Calculated properties

Au₃Al₂RhS₆ (space group C2/m) was studied in r²SCAN, where its density ρ equals 6.805 g/cc, its mean NN distance equals 2.322 Å, its unit-cell edge length a equals 6.107 Å, its unit-cell parameter b equals 10.59 Å, its c lattice constant equals 7.390 Å and its ∠(a, c) of the conventional cell equals 106.3 °.

TaNb₂V₃Mn₆ (space group Cmmm) was studied in r²SCAN, where its density ρ equals 9.081 g/cc, its mean NN distance equals 2.538 Å, its unit-cell edge length a equals 4.178 Å, its unit-cell parameter b equals 12.56 Å, its c lattice constant equals 5.919 Å and its average bond length from Nb to its 14 closest atoms equals 2.759 Å.

LiMgGaO3 (space group Imm2) was studied in r²SCAN, where its density ρ equals 4.676 g/cc, its mean NN distance equals 2.021 Å, its unit-cell edge length a equals 2.925 Å, its unit-cell parameter b equals 4.078 Å, its c lattice constant equals 8.870 Å and its Ga-site bond length averaged over the 6 nearest neighbours equals 2.016 Å.

Within HSE06+D3, CH₄ (space group I4̄3m) (pressure: 1 GPa) (remark: doubtful: the pseudopotential, basis or grid may have caused an error) is found to have a density ρ of 0.666 g/cc.

Within r²SCAN, Au₇Co (space group Fm3̄m) (remark: not the ground state) is found to have a density ρ of 17.54 g/cc, a mean NN distance of 2.887 Å, a unit-cell edge length a of 8.166 Å and an Au-site bond length averaged over the 12 nearest neighbours of 2.887 Å.

HfOs₄Pt (space group F4̄3m) was studied in r²SCAN, where its density ρ equals 19.62 g/cc, its mean NN distance equals 2.703 Å, its unit-cell edge length a equals 7.268 Å and its Os-site bond length averaged over the 6 nearest neighbours equals 2.570 Å.

Within HSE, CaSnN₂O₈ (space group C2/m) is found to have a density ρ of 3.920 g/cc, a mean NN distance of 1.494 Å, a unit-cell edge length a of 7.568 Å, a unit-cell parameter b of 4.882 Å, a c lattice constant of 7.233 Å and a ∠(a, c) of the conventional cell of 93.54 °.

Mg3BN3 (space group P4/mmm) was studied in r²SCAN, where its density ρ equals 2.797 g/cc, its mean NN distance equals 1.751 Å, its unit-cell edge length a equals 3.085 Å, its c lattice constant equals 7.844 Å and its avg. 1NN shell distance (Mg site) equals 2.240 Å. In experiments on Mg3BN3 (tetragonal, high-pressure phase), the density is 2.8 g/cm³ (calculated from lattice parameters).

YAg₄Zn₂ (space group I4/mmm) was studied in r²SCAN, where its density ρ equals 8.546 g/cc, its mean NN distance equals 2.737 Å, its unit-cell edge length a equals 6.950 Å, its c lattice constant equals 5.239 Å and its average bond length from Ag to its 11 closest atoms equals 2.903 Å.

Within r²SCAN, VNi₂Pd (space group P4/mmm) is found to have a density ρ of 9.324 g/cc, a mean NN distance of 2.576 Å, an average bond length from Pd to its 12 closest atoms of 2.587 Å and an average bond length from Ni to its 12 closest atoms of 2.587 Å.

Within r²SCAN, CoAgSn₂ (space group P3̄m1) is found to have a density ρ of 8.548 g/cc, a mean NN distance of 2.616 Å, a unit-cell edge length a of 4.095 Å, a c lattice constant of 5.407 Å and an Ag-site bond length averaged over the 8 nearest neighbours of 2.840 Å.

Within r²SCAN, RuCuAl (space group P3̄m1) is found to have a density ρ of 8.267 g/cc, a mean NN distance of 2.507 Å, a unit-cell edge length a of 4.205 Å, a c lattice constant of 5.026 Å and a Ru-site bond length averaged over the 14 nearest neighbours of 2.726 Å.

Within r²SCAN, Pd3PtIn4 (space group Pm) is found to have a density ρ of 11.07 g/cc, a mean NN distance of 2.757 Å, a unit-cell edge length a of 5.537 Å, a unit-cell parameter b of 4.472 Å, a c lattice constant of 5.899 Å and a ∠(a, c) of the conventional cell of 90.67 °.

Within r²SCAN, NaAg₂ScCl₆ (space group R3) is found to have a density ρ of 3.445 g/cc, a mean NN distance of 2.554 Å, a unit-cell edge length a of 6.770 Å, a c lattice constant of 18.08 Å and a Sc-site bond length averaged over the 6 nearest neighbours of 2.503 Å.

Pb₃Be₂S₅ (space group R3̄m) was studied in r²SCAN, where its density ρ equals 6.537 g/cc, its mean NN distance equals 2.649 Å, its unit-cell edge length a equals 3.761 Å, its c lattice constant equals 49.77 Å and its Be-site bond length averaged over the 6 nearest neighbours equals 2.478 Å.

CsRbLi3I5 (space group Cm) was studied in GGA-PBEsol, where its density ρ equals 4.008 g/cc, its mean NN distance equals 2.941 Å, its unit-cell edge length a equals 16.15 Å, its unit-cell parameter b equals 4.622 Å, its c lattice constant equals 10.77 Å and its ∠(a, c) of the conventional cell equals 115.7 °.

Within r²SCAN, RuCu₃ (space group Pmmm) is found to have a density ρ of 9.979 g/cc, a mean NN distance of 2.486 Å, a unit-cell edge length a of 2.486 Å, a unit-cell parameter b of 3.718 Å, a c lattice constant of 5.252 Å and a Cu-site bond length averaged over the 12 nearest neighbours of 2.576 Å.

Within r²SCAN, Pt2In2B (space group Immm) is found to have a density ρ of 12.52 g/cc, a mean NN distance of 2.459 Å, a unit-cell edge length a of 3.523 Å, a unit-cell parameter b of 5.456 Å, a c lattice constant of 8.706 Å and a Pt-site bond length averaged over the 2 nearest neighbours of 2.193 Å.

ZnGa₂SeSTe₂ (space group P1) was studied in r²SCAN, where its density ρ equals 5.082 g/cc, its mean NN distance equals 2.427 Å, its unit-cell edge length a equals 5.685 Å, its unit-cell parameter b equals 5.796 Å, its c lattice constant equals 6.864 Å and its average bond length from S to its 3 closest atoms equals 2.333 Å.

Within r²SCAN, Al₆NP₅ (space group Pmm2) is found to have a density ρ of 2.473 g/cc, a mean NN distance of 2.213 Å, a unit-cell edge length a of 3.739 Å, a unit-cell parameter b of 11.35 Å, a c lattice constant of 5.234 Å and an avg. 1NN shell distance (Al site) of 2.273 Å.

Within r²SCAN, Cu3ZnAl2 (space group P4/mmm) is found to have a density ρ of 6.744 g/cc, a mean NN distance of 2.543 Å, a unit-cell edge length a of 3.003 Å, a c lattice constant of 8.462 Å and a Cu-site bond length averaged over the 8 nearest neighbours of 2.549 Å.

Rb₄HCl₃ (space group Pm3̄m) was studied in r²SCAN, where its density ρ equals 2.667 g/cc, its mean NN distance equals 3.270 Å, its unit-cell edge length a equals 6.540 Å, its average bond length from Cl to its 6 closest atoms equals 3.270 Å and its average bond length from H to its 6 closest atoms equals 3.270 Å.

VSe (space group Pnma) was studied in r²SCAN, where its density ρ equals 6.771 g/cc, its mean NN distance equals 2.443 Å, its unit-cell edge length a equals 6.355 Å, its unit-cell parameter b equals 3.366 Å, its c lattice constant equals 5.957 Å and its V-site bond length averaged over the 8 nearest neighbours equals 2.594 Å.

Within r²SCAN, LiScAgAl (space group F4̄3m) is found to have a density ρ of 4.605 g/cc, a mean NN distance of 2.797 Å, a unit-cell edge length a of 6.458 Å and an Ag-site bond length averaged over the 8 nearest neighbours of 2.797 Å.